- F-terminated Si(111) with one F per top-layer Si atom, etch step (*Si)SiF3 + Br(g) → *Si• + SiBrF3(g) (Br• breaking the last Si-Si back bond; once the site has reacted with 2 F2), A = 1.15 nm² per surface cell: RPBE//r2SCAN+rVV10 (remark: not checked against measurements; an adsorbed atom starts beneath the surface; without the halogen atom's spin-orbit coupling) adsorption energy before reaction (negative if bound) 0.06 eV, E$_{rxn}$, isolated reactants to isolated products -2.86 eV, reaction energy to the adsorbed products, referenced to the separated reactants, excluding desorption -2.56 eV